Calculated properties

orthorhombic La₂Mg₄CuAg in No. 38; r²SCAN; states at the Fermi level 0.56 per eV per atom